RbBiSiS₄ (No. 14) by hybrid DFT (HSE06) → calculated smallest direct gap 2.95 eV
CsNiAsO4 (R-3) by hybrid DFT (HSE06) → calculated smallest direct gap 4.78 eV, crystal density 4.70 g/cm^3, energy above the convex hull of competing phases -33 meV/atom
AgRhS₂ (No. 160) by hybrid DFT (HSE06) → calculated smallest direct gap 1.84 eV
AgCu₂AsS₄ (No. 121) by hybrid DFT (HSE06) → calculated smallest direct gap 1.20 eV
gadolinite-(Y) (Y₂Be₂FeSi₂O₁₀) by hybrid DFT (HSE06) → calculated smallest direct gap 4.06 eV
Sr₂Sc₂O₅ (No. 64) by hybrid DFT (HSE06) → calculated smallest direct gap 4.94 eV, calculated E_g (with SOC) 4.89 eV, crystal density 5.03 g/cm^3, energy above the convex hull of competing phases 212 meV/atom
Ca₂Ge₇O₁₆ (No. 117) by DFT (r2SCAN) → calculated smallest direct gap 3.89 eV; vs lab value: optical gap 5.5 eV (powder, diffuse reflectance)
sulvanite-type Cu₃TaSe₄ by hybrid DFT (HSE06) → calculated smallest direct gap 2.99 eV
In₂SbP (No. 115) by hybrid DFT (HSE06) → calculated smallest direct gap 0.33 eV
zincochromite (ZnCr₂O₄) by hybrid DFT (HSE06) → calculated smallest direct gap 4.61 eV
YSc3O6 (P21/m) by hybrid DFT (HSE06) → calculated smallest direct gap 4.27 eV, calculated E_g (with SOC) 4.27 eV
Mg₂HgCdS₄ (No. 7) by hybrid DFT (HSE06) → calculated smallest direct gap 2.82 eV, calculated E_g (with SOC) 2.81 eV
Ti₃SnO₈ (No. 3) by hybrid DFT (HSE06) → calculated smallest direct gap 4.20 eV
PbTiO₄ (No. 109) by hybrid DFT (HSE06) → calculated smallest direct gap 2.52 eV
In₄GeS₄ (No. 205) by DFT (r2SCAN) → calculated smallest direct gap 1.62 eV
In₃SbTe₃ (No. 8) by hybrid DFT (HSE06) → calculated smallest direct gap 0.76 eV, calculated E_g (with SOC) 0.65 eV